Computed values

Within PBEsol, WMoO<sub>6</sub> (tungsten molybdenum oxide) (No. 225) (along: 1 0 0) is found to have an ideal strength in tension of 27.7 GPa and an ε at σ<sub>max</sub> in tension of 12 %. PaOs<sub>3</sub>B (protactinium osmium boride) (No. 221) (along: 1 1 1) was studied in r2SCAN, where its ideal strength in tension equals 32.1 GPa and its ε at σ<sub>max</sub> in tension equals 20 %.